Task: estimate the LAK result for Ru3Ta3GeSi2 in P-62m (remark: doubtful: it includes the strain energy of another functional's geometry).
Answer: formation energy from the elements -0.57 eV atom⁻¹